Simulation summary

| Crystal | Space group | measured | Functional | Computed band gap with spin-orbit coupling [eV] |
|---|---|---|---|---|
| Pb2Bi2Te5 | P-3m1 | - | HSE06 | 0.00 |
| WMoB2 | Amm2 | - | r2SCAN | 0.00 |
| BaAg2SbSe4 | I222 | - | r²SCAN+rVV10 | 0.00 |
| Ir2V5Ta | P-4m2, #115 | - | r2SCAN | 0.00 |
| Pt2Ta | I4/mmm, #139 | - | r2SCAN | 0.00 |
| FrHPo | Amm2, #38 | - | HSE06 | 0.00 |
| Mn3Ta2Ti3 | Immm, #71 | - | r2SCAN | 0.00 |
| Ta2Sr3O7 | I4/mmm, #139 | - | HSE06 | 0.00 |
| AlPtNb6 | Pm-3, #200 | - | r2SCAN | 0.00 |
| Fe3NiSb4 | P2/m | - | r2SCAN | 0.00 |
| Ra4PBr4 | C2/m, #12 | - | r²SCAN+rVV10 | 0.00 |
| SrPt2GaGe | P4/nmm | - | r2SCAN | 0.00 |
| Sc3TeSe | P21/m, #11 | - | r2SCAN | 0.00 |
| Ag2InS3 | Fdd2 | - | HSE06 | 0.00 |
| InPt2GdSi | P4/nmm, #129 | - | r2SCAN | 0.00 |
| ZnIr5Sc4 | P4/mmm, #123 | - | r2SCAN | 0.00 |
| Al2BeB28 | P1, #1 | - | HSE06 | 1.31 |
| Cs3RbK4Br8 | R-3m | - | HSE06 | 5.36 |
| Ir4HfMg3 | P4/mmm, #123 | - | r2SCAN | 0.00 |
| Sn2AuAgBa | I-4m2, #119 | - | r2SCAN | 0.00 |
| Cu6GeWSe8 | P63mc, #186 | Cu6GeWSe8 (hexagonal): band gap = 1.59 eV (polycrystal) | HSE06 | 1.33 |
| IrRh2Ni4Co | P2/m, #10 | - | r2SCAN | 0.00 |
| K2Fe4Cm2O11 | Cmmm, #65 | - | r²SCAN+U | 0.00 |
| HfCuAs2 | P4/nmm | - | r2SCAN | 0.00 |